DFT results

| Crystal | Symmetry | System | Method | Remark | Result |
|---|---|---|---|---|---|
| orthorhombic TiSi | Cmcm, #63 | - | r2SCAN | - | lattice constant a 3.510 Å; lattice parameter b 9.360 Å; cell length c 3.592 Å |
| monoclinic BaCuBSe₃ | C2/m, #12 | (100) face, 15.4 Å film | HSE06 | doubtful: the cells may differ in a second way, such as a distortion that only some of them made, so their differences needn't come from the stated change | calculated min. direct gap 1.290 eV |
| tetragonal SrFeB | P4/nmm, #129 | point defect Na_Sr, 1 in 8 | HISS | - | electronic DOS in a window of about ±0.4 eV centered on the Fermi energy 0.326 states/eV per atom; spin polarization near the Fermi level 30.42 %; net μ_spin per cell 17.51 μ_B; largest local spin magnetic moment μ_spin 2.609 μ_B |
| 2H-WS₂ | - | point defect Au_W, 1 in 8 | MACE-MPA-0+D3(BJ) (machine-learned potential) | - | substitution energy E_sub 5.09 eV |
| NiAuIn₂ | - | (11-20) thin film, about 8 Å thick, with Al for the outermost In | PBEsol | - | nearest-neighbor distance averaged over all atoms 2.473 Å; vertical height h between the lowest and highest atoms 6.021 Å; substituent–host NN distance in the slab 2.367 Å |
| tetragonal Ti₄TaN₄ | I4/m, #87 | - | HSE12s | - | electronic DOS in a window of about ±0.4 eV centered on the Fermi energy 0.305 states/eV per atom |
| tetragonal LaAu₂Ag₂ | I4/mmm, #139 | (100) face, 8.0 Å film | LDA | - | E_vac − EF 3.94 eV |
| rhombohedral Ti₂In₂N | R-3m, #166 | - | HSE06 | - | electronic DOS in a window of about ±0.4 eV centered on the Fermi energy 0.409 states/eV per atom |
| hexagonal TiHf₈ | P6/mmm, #191 | - | HSE06 | - | electronic DOS in a window of about ±0.4 eV centered on the Fermi energy 0.650 states/eV per atom |
| cubic Laves phase CaRh₂ | - | - | vdW-DF | - | electronic DOS in a window of about ±0.4 eV centered on the Fermi energy 1.075 states/eV per atom |
| MgLaCu | P-62m | neutral La-on-Cu antisite (9-fold site), 27-atom cell, from the pure elements | HSE06 | doubtful: it includes the strain energy of another functional's geometry | formation energy E_f 1.35 eV |
| tetragonal Sc₃NiZn₂ | P4/mmm, #123 | (110) face, 9.1 Å film | HSE06 | - | electronic DOS in a window of about ±0.2 eV centered on the Fermi energy 0.614 states/eV per atom |
| monoclinic Sn₂Si₃C₂Ge₃ | C2, #5 | point defect Pb_Sn, 1 in 6 | B3LYP | - | calculated largest energy gap near the Fermi level 1.072 eV; calculated energy of the lowest unoccupied state relative to the highest occupied state 1.072 eV |
| tetragonal CrIr | P4/mmm, #123 | - | HSE06 | - | electronic DOS in a window of about ±0.2 eV centered on the Fermi energy 0.470 states/eV per atom; average band velocity magnitude at EF 6.977 10⁵ m/s |
| Mg4IrCu3 | P4/mmm | neutral Ir vacancy, 32-atom cell | r2SCAN | - | electronic DOS in a window of about ±0.4 eV centered on the Fermi energy 0.339 states/eV per atom |
| triclinic Cd₂Sn₄Zn₂O₇N | P1, #1 | far pair | B3LYP | doubtful: it includes the strain energy of another functional's geometry | defect–defect interaction energy (negative if attractive) 0.500 eV |
| orthorhombic SnPtO₄ | Cmmm, #65 | (100) face, 16.3 Å film | rSCAN | - | E_vac − EF 7.24 eV |
| LiMnPO5 | P-1 | Si substituting for P, 1 in 4 | HSE12 | - | calculated largest energy gap near the Fermi level 3.130 eV; calculated energy of the lowest unoccupied state relative to the highest occupied state 3.130 eV; net μ_spin per cell 1 μ_B; largest local spin magnetic moment μ_spin 2.639 μ_B |
| monoclinic B₆P₅Sb | Cm, #8 | point defect Sb_P⁰ (site 4 of 5), 48-atom cell | HSE06 | - | calculated largest energy gap near the Fermi level 1.176 eV; calculated energy of the lowest unoccupied state relative to the highest occupied state 1.176 eV |
| BiIn₃Te₆ | - | point defect Te_In⁰ (6-fold site) in a sheet, 40-atom cell | r2SCAN | doubtful | E_vac − EF 4.25 eV |
| tetragonal Sc₃Pd₁₂Al | P4/mmm, #123 | point defect Au_Pd (site 2 of 5), 1 in 24 | r2SCAN | - | lattice constant a 3.972 Å; cell length c 15.69 Å; average nearest-neighbor distance at the 12-coordinate dopant site 2.760 Å; per-atom volume change ΔV/V0 0.542 % |
| trigonal RuPt₂O₆ | P-31m, #162 | - | rVV10 | - | cell volume per atom 12.0 A^3/atom |
| Hf4TaNb3N8 | Pm | W substituting for Hf (site 3 of 4), 1 in 8 | SG4 | - | electronic DOS in a window of about ±0.4 eV centered on the Fermi energy 0.270 states/eV per atom |
| cubic MgPd₂Cu | Fm-3m, #225 | (110) face, 10.7 Å film | MACE-MPA-0 (machine-learned potential) | - | surface formation energy 1.19 J m-2 |
| orthorhombic AgIn₂SbTe₂ | Cmc2₁, #36 | (100) face, 13.7 Å film | PBEsol | - | surface formation energy 0.22 J m-2 |
| tetragonal LaNiSiN | P4/nmm, #129 | (100) face, 3.8 Å film | optB86b-vdW | - | E_vac − EF 3.18 eV |
| tetragonal TaRu₅Si₄ | P4/mmm, #123 | (101) face, 11.4 Å film | r2SCAN+rVV10+SOC | - | E_vac − EF 4.63 eV |
| cubic LaCu₇O₁₂ | Im-3, #204 | - | r2SCAN | - | lattice constant a 7.290 Å |
| tetragonal ScTe | P4/nmm, #129 | - | HISS | - | electronic DOS in a window of about ±0.4 eV centered on the Fermi energy 0.507 states/eV per atom |
| monoclinic Zr₅NO₂ | C2/c, #15 | - | HSE06 | doubtful: it includes the strain energy of another functional's geometry | ΔHf -1.86 eV per atom |
| cubic Ca₂SiGeO₆ | Fm-3m, #225 | - | PBEsol | - | static dielectric constant κ 29.8 |
| trigonal Hf₃ZrSb₂As₂ | P3m1, #156 | point defect Sb_As⁰ (next to 6 Hf), 32-atom cell, from the pure elements | PBEsol | - | formation energy E_f 1.57 eV |